First-principles data

- MgAl in P4/mmm: DFT-LDA (remark: doubtful: it includes the strain energy of another functional's geometry) relative energy E_rel (reference: R-3m ordering) -33.19 meV/atom
- cubic perovskite CaCoO3, at 8 GPa: GGA-PBEsol cell length a 3.655 Å, crystallographic density Dx 5.000 g cm⁻³, mean nearest-neighbour (NN) spacing 1.979 Å, min. Ca–1NN distance 2.584 Å, longest Ca bond length in the first coordination shell 2.584 Å, (V − V0)/V0 -3.929 % [measured: CaCoO3 (cubic perovskite, Pm-3m) at ambient pressure: a = 3.734 Å]